DFT results

gas-phase ligand exchange Pt(MeCp)(CH3)3 + Si2H6 → PtH(MeCp)(CH3)2 + CH3SiH2SiH3 / r2SCAN-D4//ωB97X-D3(BJ) (remark: not checked against measurements) / enthalpy change of the reaction at 298 K: -52.5 kJ/mol
gas-phase reaction Cu(iPr-amd) → Cu + iPr-amd, iPr-amd: N,N'-diisopropylacetamidinate / r2SCAN+rVV10//PBE0-D3(BJ) (remark: not checked against measurements) / reaction enthalpy ΔrH at T = 298 K: 262.7 kJ/mol
gas-phase reaction of Zn(C2H5)2 with CH3CH(CH3)OH to form Zn(CH3CH(CH3)O)(C2H5) by proton transfer and C2H6 elimination / ωB97M-V//ωB97X-D3(BJ) / enthalpy change of the reaction at 298 K: -77.0 kJ/mol / Gibbs free energy change for the reaction at 100 °C and 1 bar: -69.3 kJ/mol / Gibbs free energy change for the reaction at 200 °C and 1 bar: -66.5 kJ/mol / Gibbs free energy change for the reaction at 300 °C and 1 bar: -63.6 kJ/mol / Gibbs free energy change for the reaction at 400 °C and 1 bar: -60.5 kJ/mol
gas-phase reaction WCl5 + NH3 → WCl4(NH2) + HCl / ωB97M-V//PBE0-D3(BJ) (remark: not checked against measurements; spin-orbit coupling is treated only roughly) / reaction enthalpy ΔHr at T = 298 K: -22.1 kJ/mol / reaction Gibbs energy, ΔrG, at T = 298 K and p = 1 bar: -21 kJ/mol / reaction Gibbs energy, ΔrG, at T = 500 K and p = 1 bar: -21 kJ/mol / reaction Gibbs energy, ΔrG, at T = 700 K and p = 1 bar: -22 kJ/mol
gas-phase silylation MoO2(acac)2 + SiH4 → MoO2(SiH3)(acac) + Hacac, Hacac: acetylacetone (enol), acac: acetylacetonate / PBE0-D3(BJ)//ωB97X-D3(BJ) (remark: not checked against measurements; a species has a lower, rearranged form) / enthalpy change of the reaction at 298 K: 84.4 kJ/mol
vapor-phase ligand metathesis of MoCl4 with Al(CH3)3 giving Mo(CH3)Cl3 and Al(CH3)2Cl / PBE0-D3(BJ)//ωB97X-D3(BJ) (remark: not checked against measurements) / enthalpy change of the reaction at 298 K: -61.5 kJ/mol
the gas-phase reaction La(NEtMe)3 → La(NHMe)(NEtMe)2 + C2H4 / ωB97M-V//PBE0-D3(BJ) (remark: not checked against measurements) / reaction enthalpy ΔHr at T = 298 K: 83.4 kJ/mol / reaction Gibbs energy, ΔrG, at T = 298 K and p = 1 bar: 33 kJ/mol / reaction Gibbs energy, ΔrG, at T = 500 K and p = 1 bar: -4 kJ/mol / reaction Gibbs energy, ΔrG, at T = 700 K and p = 1 bar: -40 kJ/mol
gas-phase reaction MoO2Br2 + Si(NH2)3 → MoO2Br + SiBr(NH2)3, second reactant: a molecular model of a K centre, which is a threefold Si with an unpaired electron; surface modeled: silicon nitride / CCSD(T)//ωB97X-D3(BJ) (remark: not checked against measurements; the pair has a much lower bound form, so the molecule may stay on the site instead) / enthalpy change of the reaction at 298 K: -80.2 kJ/mol
gas-phase reaction SiH3CH3 → CH4 + SiH2 / PBE0-D3(BJ) (remark: not checked against measurements) / reaction enthalpy ΔrH at T = 298 K: 233.9 kJ/mol / reaction entropy change, ΔSr, at 298 K and 1 bar: 138 J/(mol K)
reaction of ZrCl4 with CH3OH to form Zr(CH3O)Cl3 and HCl in the gas phase / PW6B95-D3(BJ)//ωB97X-D3(BJ) (remark: the same calculation in ωB97M-V missed its lab check on transition metals' reaction enthalpies) / enthalpy change of the reaction at 298 K: -5.6 kJ/mol
the gas-phase reaction Al(CH3CH(CH2)CH3)Cl2 → AlHCl2 + CH3C(CH2)CH3 / CCSD(T)//PBE0-D3(BJ) (remark: the same calculation in ωB97M-V missed its lab check) / reaction enthalpy ΔrH at T = 298 K: 110.1 kJ/mol
the gas-phase addition MoO2F2 + SiH2Cl2 → MoO(SiH2ClO)ClF2 / PBE0-D3(BJ)//ωB97X-D3(BJ) (remark: not checked against measurements) / enthalpy change of the reaction at 298 K: -47.9 kJ/mol
gas-phase reaction SiCl3OC(CH3)(CHC(CH3)(O)) → SiCl3OC(CH3)(CHCO) + CH3 / rev-vdW-DF2//PBE0-D3(BJ) (remark: not checked against measurements) / reaction enthalpy ΔrH at T = 298 K: 367.2 kJ/mol
gas-phase reaction Ir(MeCp)(cod) → Ir(MeCp) + cod, cod: 1,5-cyclooctadiene / optB88-vdW//PBE0-D3(BJ) (remark: not checked against measurements) / reaction enthalpy ΔrH at T = 298 K: 478.4 kJ/mol
the gas-phase reaction Mg(OMe)2 → MgH(OMe) + HCHO / CCSD(T)//PBE0-D3(BJ) (remark: not checked against measurements) / reaction enthalpy ΔHr at T = 298 K: 194.2 kJ/mol
the gas-phase protolysis Cu(iPr-amd) + CH3OH → Cu(CH3O) + HiPr-amd, HiPr-amd: N,N'-diisopropylacetamidine, iPr-amd: N,N'-diisopropylacetamidinate / r2SCAN-D4//ωB97X-D3(BJ) (remark: the same calculation in ωB97M-V missed its lab check on transition metals' reaction enthalpies) / enthalpy change of the reaction at 298 K: 55.1 kJ/mol
the gas-phase reaction GeCl3(NiPr2) → GeHCl3 + iPrN=CMe2 / r2SCAN-D4//PBE0-D3(BJ) (remark: not checked against measurements) / reaction enthalpy ΔHr at T = 298 K: 83.8 kJ/mol
gas-phase reaction SiBr3I → SiBr2I + Br / ωB97M(2)//PBE0-D3(BJ) (remark: not checked against measurements) / reaction enthalpy ΔrH at T = 298 K: 363.3 kJ/mol
gas-phase reaction Al(N(CH3)2)I2 → Al(N(CH3)2)I + I / ωB97M(2)//PBE0-D3(BJ) (remark: not checked against measurements) / reaction enthalpy ΔrH at T = 298 K: 343.6 kJ/mol
the gas-phase ligand exchange RhCl(PF3)2 + AlH3 → RhH(PF3)2 + AlH2Cl / PW6B95-D3(BJ)//ωB97X-D3(BJ) (remark: not checked against measurements) / enthalpy change of the reaction at 298 K: -67.2 kJ/mol
insertion SiH2I2(g) + SiCl2(g) → SiHCl2SiHI2(g) / PBE0-D3(BJ)//ωB97X-D3(BJ) / enthalpy change of the reaction at 298 K: -160.4 kJ/mol
the gas-phase reaction Al(N(CH3)2)2(hfac) → Al(CH3NCH2)(hfac) + HN(CH3)2, hfac: hexafluoroacetylacetonate / RPBE//PBE0-D3(BJ) (remark: not checked against measurements) / reaction enthalpy ΔrH at T = 298 K: 231.2 kJ/mol
gas-phase reaction SiH2Cl2 → SiHCl + HCl / CCSD(T)//PBE0-D3(BJ) / reaction enthalpy ΔHr at T = 298 K: 276.2 kJ/mol
gas-phase oxidative addition Rh(EtCp) + SiH4 → RhH(EtCp)(SiH3) / ωB97M-V//ωB97X-D3(BJ) (remark: this method missed its lab check on transition metals' reaction enthalpies) / enthalpy change of the reaction at 298 K: -190.3 kJ/mol / Gibbs free energy change for the reaction at 100 °C and 1 bar: -127.8 kJ/mol / Gibbs free energy change for the reaction at 200 °C and 1 bar: -111.0 kJ/mol / Gibbs free energy change for the reaction at 300 °C and 1 bar: -94.4 kJ/mol / Gibbs free energy change for the reaction at 400 °C and 1 bar: -77.9 kJ/mol